DFT (r2SCAN) run on monoclinic ordered Ge0.5Si2.5N4 (space group Pm, #6), neutral interstitial Li atom (Li_i), 28-site supercell, all Δμ = 0 relative to the elemental phases finished: formation energy E_f = 2.26 eV